DFT results

r2SCAN with HSE06 band edges gives Ba vacancy in BaAl4O7 (space group Pmn21) (in the growth that favours it most) a defect formation energy at mid-gap of 2.28 eV.